When AlB3N2P2 (Cm) is calculated with MACE-MPA-0 (machine-learned potential), the formation enthalpy is -0.44 eV atom⁻¹.
We ran revTPSS on a neutral tellurium-site vacancy in ZrSeTe (P3m1) (27 atoms per supercell, pure elements as reference) (remark: doubtful: it includes the strain energy of another functional's geometry) and found that its E_f is 2.41 eV.
When Sb substituting for Se in Fe2SSe (P4/nmm) (under +1.5% of biaxial strain in the (001) plane, 12.5% Sb) is calculated with r2SCAN (remark: doubtful), the density of states N(E) averaged over approximately E_F ± 0.4 eV is 0.691 states/eV per atom.
When the zinc silicon nitride(11-20) surface (R-3m) (7.1 Å slab) is calculated with PBEsol, the ionization potential is 4.60 eV.
We ran LDA on the ZrTa2C3(11-20) surface (P-3m1) (9.6 Å slab) and found that its density of states N(E) averaged over approximately E_F ± 0.2 eV is 0.360 states/eV per atom.
When Mg5ZnO6 (P2/m) is calculated with revPBE+D3(BJ), the calculated largest energy gap near the Fermi level is 3.411 eV and the calculated energy of the lowest unoccupied state relative to the highest occupied state is 3.411 eV.
When the FeNiAs4(11-20) surface (R-3m) (6.1 Å slab) is calculated with PBEsol (remark: doubtful), the density of states N(E) averaged over approximately E_F ± 0.2 eV is 0.625 states/eV per atom.
We ran WC on Pt substituting for Ni (site 2 of 4) in Fe2Ni3Zn (P4/mmm) (16.7% Pt) (remark: doubtful) and found that its density of states N(E) averaged over approximately E_F ± 0.4 eV is 0.806 states/eV per atom, its spin polarization ratio near the Fermi energy is -16.66 %, its net spin magnetic moment per cell is 6.581 Bohr magnetons and its maximum site-projected spin moment is 2.695 Bohr magnetons.